crystal & symmetry & system & theory & remark & overall reaction energy per atom removed [eV] \\
\hline
fluorinated (111) facet of bixbyite In2O3 carrying 3.4 F per square nanometre & - & reaction In* + 3 F* + 3 Hdmae(g) → In vacancy + In(dmae)3(g) + 3 HF(g) (dmae = 2-dimethylaminoethoxide) at a top In atom (originally bonded to 3 O and 3 F), surface area of 1.78 nm² per cell & RPBE//r2SCAN+rVV10 & r2SCAN+rVV10 missed its lab check on which materials etch & 4.48 \\
CoCl2(10-14) & - & reaction Co* + 2 Cl* + H2O(g) → Co vacancy + CoCl(OH)(g) + HCl(g) at a top Co atom (originally bonded to 5 Cl), 1.49 nm² cell & RPBE//r2SCAN+rVV10 & r2SCAN+rVV10 missed its lab check on which materials etch & 1.64 \\
bare bixbyite Y2O3(111) & - & reaction Y* + 3 CH3SH(g) → Y vacancy holding 3 H + Y(SCH3)3(g) at a top Y atom (originally bonded to 5 O), 1.94 nm² cell & RPBE//r2SCAN+rVV10 & r2SCAN+rVV10 missed its lab check on which materials etch & 2.01 \\
bulk crystalline ScF3 & Pm-3m & etch reaction ScF3(s) + 3 Htfac(g) → Sc(tfac)3(g) + 3 HF(g) (tfac = trifluoroacetylacetonate) & rev-vdW-DF2//r2SCAN+rVV10 & only r2SCAN+rVV10 has a lab check's verdict & 2.15 \\
F-covered monoclinic ZrO2(-111), 18.0 F atoms/nm² & - & reaction Zr* + 4 F* + 2 C2H6(g) → Zr vacancy + ZrF2(C2H5)2(g) + 2 HF(g) at a top Zr atom (originally bonded to 6 F; already out on the surface, 6.4 Å from its lattice site), rebuilt surface, 1.33 nm² simulation cell & RPBE//r2SCAN+rVV10 & r2SCAN+rVV10 missed its lab check on which materials etch; the surface has many rebuilt forms, and lower ones may exist; the surface is metastable, as it has a lower form & 5.99 \\